- Al2BP2As (space group P3m1): HSE06 conduction-band effective mass 0.34 m_0